First-principles data

1. La3Ni2Sn4 (space group C2/m, #12): r2SCAN La 5d electron count per atom (filled states) 2.2, centroid of the occupied La 5d PDOS (EF = 0) -2.10 eV, La 4f electron count per atom (filled states) 0.2, centroid of the occupied La 4f PDOS (EF = 0) -1.47 eV, Ni 3d electron count per atom (filled states) 8.9, centroid of the occupied Ni 3d PDOS (EF = 0) -1.66 eV
2. ScZrNi2Sn2 (space group R3m, #160): r2SCAN distance between the nearest zirconium and nickel atoms 2.63 angstrom, distance between the nearest nickel and tin atoms 2.64 angstrom, distance between the nearest scandium and nickel atoms 2.66 angstrom